rhombohedral Hf3Rh4In (R-3m), neutral rhodium-site vacancy (VRh) (8-fold site), 32-site supercell, all Δμ = 0 relative to the elemental phases
functional: GGA-PBEsol
formation energy: 1.49 eV

tetragonal LaCoIn5 (P4/mmm), manganese substitutional on cobalt (MnCo), substituted fraction x = 1/4
functional: SevenNet-0 (machine-learned potential)
substitution energy: 0.25 eV

triclinic K3ReC4N4O2 (P-1), boron substitutional on carbon (BC) (site 1 of 2), substituted fraction x = 1/8
functional: GGA-PBEsol
net spin moment of the cell: 1 μB
largest spin moment on one atom: 0.215 μB

rhombohedral BaRhCu2 (R3m), neutral barium-site vacancy (VBa), 32-site supercell, all Δμ = 0 relative to the elemental phases
functional: r²SCAN
formation energy: 2.97 eV

orthorhombic InAu3Sn (Pmmn)
functional: MS1
computed band gap: 0.00 eV

orthorhombic Cd3Hg2Se2S3 (Imm2)
functional: Stillinger-Weber (force field)
transverse speed of sound in a polycrystal: 2.184 km/s
elastic Debye temperature: 244.4 K

trigonal BaBi2O6 (P-31m), (10-11) facet, 7.4 Å thick layer
functional: GGA-PBEsol
ionization potential: 6.53 eV

tetragonal EuRu2Si2 (I4/mmm)
functional: v2-sregTM
density of states within about 0.4 eV of the Fermi level: 1.471 states/eV per atom
spin polarisation near the Fermi level: 68.56 %
largest spin moment on one atom: 6.367 μB

cubic ordered Ba0.5Sr0.5Al2 (F-43m)
functional: LDA
density of states within about 0.4 eV of the Fermi level: 0.524 states/eV per atom

LaScVAsO8 (I-4m2)
functional: GGA-PBEsol
onset of strong absorption (10 per μm): 3.730 eV
reflectance at 589 nm: 14.13 %
refractive index at 589 nm: 2.205
extinction coefficient at 589 nm: 0.000
refractive index at 193 nm: 2.209
extinction coefficient at 193 nm: 1.286

tetragonal Pd4AuZn5 (P4/mmm), (110) facet, 8.1 Å thick layer
functional: MS-B86bl
remark: doubtful: it includes the strain energy of another functional's geometry
surface energy: 1.34 J/m2

orthorhombic Ca5Si2Bi (Fmmm), neutral silicon-site vacancy (VSi), 32-site supercell, all Δμ = 0 relative to the elemental phases
functional: HSE
remark: doubtful: it includes the strain energy of another functional's geometry
formation energy: 2.35 eV

tetragonal HfCo4Ga3 (P4/mmm)
functional: optPBE-vdW
density of states within about 0.4 eV of the Fermi level: 0.657 states/eV per atom

CoPt3 (Pm-3m)
functional: optB88-vdW
density of states within about 0.2 eV of the Fermi level: 1.484 states/eV per atom
mean Fermi velocity: 3.103 10⁵ m/s
spin polarisation near the Fermi level: -41.69 %
largest spin moment on one atom: 1.900 μB
lab value: ordered moment = 1.64 μB (Cu3Au type, for Co, atomically ordered)

tetragonal Ti2Ni (I4/mcm), (100) facet, 11.9 Å thick layer
functional: HSEsol
computed band gap: 0.00 eV

monoclinic scandium digermanide (ScGe2) (C2/c)
functional: GGA-PBEsol
density of states within about 0.4 eV of the Fermi level: 0.399 states/eV per atom